First-principles data

Formula; Space group; System; Method; Remark; Result
TaRuCN; R3m; same cell size and shape as TaTiCN; DFT (PBEsol); -; "mean distance to the closest neighbouring atom 2.029 Å; average Ru-site bond length (6 nearest neighbors) 2.207 Å"
HfTaSi; Pnma; same cell size and shape as HfMoSi; DFT (PBEsol); -; "mean distance to the closest neighbouring atom 2.575 Å; average Ta-site bond length (6 nearest neighbors) 2.618 Å"
GaS; P63mc; applied [1-100]–[11-20] shear of +1.12%; PBE+D3(BJ); -; "mean distance to the closest neighbouring atom 2.338 Å; shortest S–neighbor distance in the first coordination shell 2.338 Å; longest S–X distance (X = first-shell neighbor) 2.345 Å"
CoF2; P42/mnm; +6.75% shear strain between [100] and [001]; DFT (PBEsol); -; "mean distance to the closest neighbouring atom 1.978 Å; shortest Co–neighbor distance in the first coordination shell 1.978 Å; longest Co–X distance (X = first-shell neighbor) 2.072 Å"
Ca2CdH6; I4/mmm; on the lattice of Ca2HgH6; DFT (r2SCAN); -; "mean distance to the closest neighbouring atom 2.080 Å; average Cd-site bond length (6 nearest neighbors) 1.958 Å"
Ca2FeSbO6; P21/m; (100) plane strained biaxially by +4.5%, remaining dimensions unchanged; DFT (PBE); not the ground state; "mean distance to the closest neighbouring atom 2.123 Å; shortest Sb–neighbor distance in the first coordination shell 2.013 Å; longest Sb–X distance (X = first-shell neighbor) 2.117 Å"
RuCoNiSi6; P3m1; (0001) plane strained biaxially by +3%, remaining dimensions unchanged; DFT (PBEsol); -; "mean distance to the closest neighbouring atom 2.358 Å; shortest Si–neighbor distance in the first coordination shell 2.288 Å; longest Si–X distance (X = first-shell neighbor) 2.932 Å"
CsNaBeF4; P63; -; DFT (r2SCAN); doubtful; "mean distance to the closest neighbouring atom 1.859 Å; lattice parameter along the a axis 5.539 Å"
Mg2Cd2Se3Te; Cm; (001) plane strained biaxially by +2.4%, remaining dimensions unchanged; DFT (PBE); -; "mean distance to the closest neighbouring atom 2.689 Å; shortest Mg–neighbor distance in the first coordination shell 2.641 Å; longest Mg–X distance (X = first-shell neighbor) 2.858 Å"
AlIn4GaTe3Se3; -; 2D sheet, isotropic in-plane strain of +0.75%; DFT (r2SCAN); -; "mean distance to the closest neighbouring atom 2.598 Å; vertical distance between the top and bottom atoms 5.452 Å; shortest Ga–neighbor distance in the first coordination shell 2.526 Å; longest Ga–X distance (X = first-shell neighbor) 2.727 Å"
InGa3N4; Cm; (100) plane strained biaxially by +3%, remaining dimensions unchanged; DFT (PBEsol); -; "mean distance to the closest neighbouring atom 2.000 Å; shortest Ga–neighbor distance in the first coordination shell 1.955 Å; longest Ga–X distance (X = first-shell neighbor) 2.073 Å"
paraelectric LiTaO3; -; uniaxial [0001] strain of +2%, laterally clamped; DFT (PBEsol); -; "mean distance to the closest neighbouring atom 1.985 Å; shortest Ta–neighbor distance in the first coordination shell 1.989 Å; longest Ta–X distance (X = first-shell neighbor) 1.989 Å"
Ge2SbGaTe5; P3m1; (0001) plane strained biaxially by +1.5%, remaining dimensions unchanged; rev-vdW-DF2; -; "mean distance to the closest neighbouring atom 2.949 Å; shortest Sb–neighbor distance in the first coordination shell 3.019 Å; longest Sb–X distance (X = first-shell neighbor) 3.205 Å"
Mg3Zn5O8; P3m1; (11-20) plane strained biaxially by +2%, remaining dimensions unchanged; DFT (PBEsol); -; "mean distance to the closest neighbouring atom 1.998 Å; shortest Zn–neighbor distance in the first coordination shell 2.000 Å; longest Zn–X distance (X = first-shell neighbor) 2.013 Å"
TaWSe4; -; 2D sheet, same cell size and shape as TaWS4; DFT (PBEsol); -; "mean distance to the closest neighbouring atom 2.531 Å; vertical distance between the top and bottom atoms 3.527 Å; average Se-site bond length (3 nearest neighbors) 2.542 Å"
CuZn3O4; C2/m; (001) plane strained biaxially by -1.5%, remaining dimensions unchanged; DFT (LDA); -; "mean distance to the closest neighbouring atom 1.999 Å; shortest Cu–neighbor distance in the first coordination shell 1.965 Å; longest Cu–X distance (X = first-shell neighbor) 1.965 Å"
Y2PbZrO6; R32; on the lattice of Sc2PbZrO6; DFT (PBEsol); -; "mean distance to the closest neighbouring atom 2.045 Å; average Y-site bond length (6 nearest neighbors) 2.125 Å"
Ru3Co6Cu5; P3m1; uniaxial [0001] strain of +1%, laterally clamped; DFT (PBEsol); -; "mean distance to the closest neighbouring atom 2.493 Å; shortest Co–neighbor distance in the first coordination shell 2.417 Å; longest Co–X distance (X = first-shell neighbor) 2.555 Å"
Al2TaNbO8; Cm; (001) plane strained biaxially by +1.5%, remaining dimensions unchanged; DFT (PBE); -; "mean distance to the closest neighbouring atom 1.894 Å; shortest Al–neighbor distance in the first coordination shell 1.840 Å; longest Al–X distance (X = first-shell neighbor) 2.014 Å"
Mn2Sb2Te5; P-3m1; applied [1-100]–[0001] shear of +1.5%; rev-vdW-DF2; -; "mean distance to the closest neighbouring atom 2.914 Å; shortest Mn–neighbor distance in the first coordination shell 2.853 Å; longest Mn–X distance (X = first-shell neighbor) 2.918 Å"
SnGeTe2; -; 2D sheet, isotropic in-plane strain of +1%; DFT (PBEsol); -; "mean distance to the closest neighbouring atom 2.789 Å; vertical distance between the top and bottom atoms 3.019 Å; shortest Te–neighbor distance in the first coordination shell 2.716 Å; longest Te–X distance (X = first-shell neighbor) 3.219 Å"
LiNbO3-type MnSnO3; -; (0001) plane strained biaxially by +2%, remaining dimensions unchanged; DFT (PBEsol); -; "mean distance to the closest neighbouring atom 2.090 Å; shortest Sn–neighbor distance in the first coordination shell 2.087 Å; longest Sn–X distance (X = first-shell neighbor) 2.157 Å"
LiAg3Ir2O6; C2/m; uniaxial [010] strain of -3%, laterally clamped; DFT (PBE); -; "mean distance to the closest neighbouring atom 2.047 Å; shortest Ag–neighbor distance in the first coordination shell 2.106 Å; longest Ag–X distance (X = first-shell neighbor) 2.120 Å"
GaN; -; same cell size and shape as AlN; DFT (LDA); -; "mean distance to the closest neighbouring atom 1.883 Å; average Ga-site bond length (4 nearest neighbors) 1.883 Å"
HfWTi2O8; Pm; -4.5% uniaxial strain along [100], other dimensions held; DFT (r2SCAN); -; "mean distance to the closest neighbouring atom 1.945 Å; shortest W–neighbor distance in the first coordination shell 1.876 Å; longest W–X distance (X = first-shell neighbor) 2.024 Å"
Cr2I2ClBr3; -; 2D sheet, isotropic in-plane strain of -0.5%; DFT (r2SCAN); -; "mean distance to the closest neighbouring atom 2.509 Å; vertical distance between the top and bottom atoms 3.123 Å; shortest Cl–neighbor distance in the first coordination shell 2.371 Å; longest Cl–X distance (X = first-shell neighbor) 2.371 Å"
AlOCl; P2/c; same cell size and shape as FeOCl; rev-vdW-DF2; -; "mean distance to the closest neighbouring atom 2.038 Å; average Al-site bond length (2 nearest neighbors) 1.882 Å"
Hf2Ti3N5; C2/m; (001) plane strained biaxially by -2.4%, remaining dimensions unchanged; DFT (PBEsol); -; "mean distance to the closest neighbouring atom 2.096 Å; shortest Ti–neighbor distance in the first coordination shell 2.067 Å; longest Ti–X distance (X = first-shell neighbor) 2.158 Å"
Rb2Au2I5Cl; Cm; (100) plane strained biaxially by -3%, remaining dimensions unchanged; DFT (r2SCAN); -; "mean distance to the closest neighbouring atom 2.757 Å; shortest Cl–neighbor distance in the first coordination shell 2.352 Å; longest Cl–X distance (X = first-shell neighbor) 2.352 Å"
Pd4GeSi; P-6; (0001) plane strained biaxially by -2.25%, remaining dimensions unchanged; DFT (r2SCAN); -; "mean distance to the closest neighbouring atom 2.455 Å; shortest Ge–neighbor distance in the first coordination shell 2.414 Å; longest Ge–X distance (X = first-shell neighbor) 2.696 Å"
LaYPt4Ge4; P4mm; same cell size and shape as LaYPt4Si4; DFT (PBEsol); -; "mean distance to the closest neighbouring atom 2.567 Å; mean first-shell distance at the Ge site 2.448 Å"
SnSi2; C2/m; uniaxial [001] strain of +2%, laterally clamped; DFT (PBEsol); -; "mean distance to the closest neighbouring atom 2.457 Å; shortest Sn–neighbor distance in the first coordination shell 2.588 Å; longest Sn–X distance (X = first-shell neighbor) 2.775 Å"